clean (100) surface of TiN, one impact of a neutral 50 eV Ar atom, incident at 75° from the normal, on a line that passes 1.63 Å from N at the top and 1.45 Å from Ti 0.2 Å below the top, slab at 0 K, at the moment of the greatest force on the projectile by PBEsol on r²SCAN geometries (remark: not checked against measurements; one trajectory, not a mean) → E_pot − E_pot(slab at rest, projectile at ∞) 3.24 eV
rearranged form of amorphous Si3N4 with F and NH, one impact of a neutral 25 eV Br atom, incident along the normal, aimed at a point 0.1 Å from the highest Si atom, on a line that passes 0.69 Å from F 0.6 Å above the top and 0.10 Å from Si 0.8 Å below the top, slab at 0 K, at the moment of the greatest force on the projectile by r2SCAN meta-GGA (remark: not checked against measurements; one trajectory, not a mean; a learned potential made the glass) → E_pot − E_pot(slab at rest, projectile at ∞) 4.95 eV
two-dimensional WS2 monolayer, one impact of a neutral 15 eV Ar atom, normal incidence, impact line 0.49 Å from a top S atom and 1.42 Å from a W atom 1.6 Å below the top, slab at 0 K, at peak force on the projectile by RPBE on r²SCAN geometries (remark: not checked against measurements; one trajectory, not a mean) → E_pot − E_pot(slab at rest, projectile at ∞) 7.69 eV
bare Si(100), with buckled dimers (p(2×2)), one impact of a neutral 25 eV Br atom, incident along the normal, on a line that passes 1.79 Å from Si at the top and 0.84 Å from Si 1.4 Å below the top, slab at 0 K, at the moment of the greatest force on the projectile by r²SCAN+rVV10 on r²SCAN geometries (remark: not checked against measurements; one trajectory, not a mean) → E_pot − E_pot(slab at rest, projectile at ∞) 1.48 eV
clean Al(100), one impact of a neutral 50 eV Ar atom, θ_i = 0° from the normal, aim point 0.1 Å off the topmost Al, impact parameter b = 0.10 Å (top Al) and 1.90 Å (Al, 2.1 Å deep), T_slab = 0 K, at peak projectile force F_max by r2SCAN meta-GGA (remark: not checked against measurements; one trajectory, not a mean) → E_pot − E_pot(slab at rest, projectile at ∞) 20.99 eV
restructured form of amorphous SiO2 with F, one impact of a neutral 25 eV Kr atom, incidence along the surface normal, lateral distance 0.56 Å to the F atom 1.4 Å below the top and 0.92 Å to the Si atom 2.3 Å below the top, slab temperature 0 K, at peak projectile force by r²SCAN+rVV10 on r²SCAN geometries (remark: not checked against measurements; one trajectory, not a mean; a learned potential made the glass) → E_pot − E_pot(slab at rest, projectile at ∞) 5.67 eV
clean Ru(0001), one impact of a neutral 5 eV Cl atom, θ_i = 0° from the normal, aim point 0.1 Å off the topmost Ru, impact parameter b = 0.10 Å (top Ru) and 1.48 Å (Ru, 2.0 Å deep), T_slab = 0 K, at peak projectile force F_max by PBEsol on r²SCAN geometries (remark: not checked against measurements; one trajectory, not a mean) → E_pot − E_pot(slab at rest, projectile at ∞) 2.59 eV
adsorbate-free Si0.5Ge0.5(100) with p(2×2) dimer buckling, one impact of a neutral 35 eV Ar atom, 0 K slab, normal-incidence trajectory whose line lies 0.80 Å from one Ge at the top and 1.81 Å from another Ge 1.5 Å under the top, taken at the projectile's force maximum by r2SCAN meta-GGA (remark: not checked against measurements; one trajectory, not a mean) → E_pot − E_pot(slab at rest, projectile at ∞) 15.63 eV
fluorinated monoclinic HfO2(-111) at a coverage of 18.3 F nm⁻², one impact of a neutral 50 eV Kr atom, normal incidence, aimed 0.1 Å from the highest Hf atom, on a line passing 0.54 Å from an F 1.8 Å above the top and 0.10 Å from an Hf at the top, slab at 0 K, at the moment of greatest force on the projectile by r2SCAN meta-GGA (remark: not checked against measurements; one trajectory, not a mean) → E_pot − E_pot(slab at rest, projectile at ∞) 19.23 eV